Calculated properties

At the SCAN level, Sc$_{2}$S in P$\bar{3}$m1 (under uniaxial strain of +2.4% in the [1$\bar{1}$00] direction) shows a theoretical energy band gap of 0.0 eV.